First-principles data

formula & space group & case & measured & theory & remark & net magnetic moment μ [μB per atom] \\
\hline
HfVF$_6$ & No. 225 & on the lattice of HfNbF6 & - & LAK & - & 0.38 \\
Co$_2$PtNi & No. 139 & -3% biaxial strain in the (100) plane, other dimensions held & - & DFT (PBEsol) & - & 1.10 \\
BaCo$_2$Sn$_2$ & No. 139 & on the lattice of BaIr2Sn2 & - & DFT (PBEsol) & - & 0.15 \\
Ag$_3$UO$_4$ & No. 139 & - & - & r2SCAN meta-GGA & - & 0.12 \\
FeNiP & No. 129 & - & - & DFT-LDA & - & 0.32 \\
Mn$_5$Si & No. 65 & - & - & DFT-LDA & - & 0.50 \\
VGeO$_4$ & No. 82 & -1% uniaxial strain along [001] & - & DFT-LDA & - & 0.17 \\
Sr$_3$Fe$_2$PbO$_9$ & No. 164 & - & - & PBEsol+SOC & - & 0.49 \\
CaOsRuO$_6$ & No. 149 & - & - & B3LYP & doubtful & 0.00 \\
Ni$_7$Au & No. 225 & - & - & DFT (PBEsol) & - & 0.50 \\
Na$_2$MnSnS$_4$ & No. 82 & +3% biaxial strain in the (001) plane, other dimensions held & - & r2SCAN meta-GGA & - & 0.00 \\
FeAs$_2$O & No. 26 & -3.6% uniaxial strain along [100] & - & M08-HX & - & 0.00 \\
Nb$_2$Mn & No. 140 & - & - & DFT (PBEsol) & - & 0.16 \\
VWSe$_2$Te$_2$ & No. 187 & - & - & rVV10 & - & 0.16 \\
MnPt$_4$ & No. 87 & - & - & r2SCAN+SOC & not the ground state & 1.01 \\
ScCo2Sn & Fm-3m & - & saturation moment per atom = 0.255 μB (at 4.2 or 5 K) & DFT (PBEsol) & - & 0.26 \\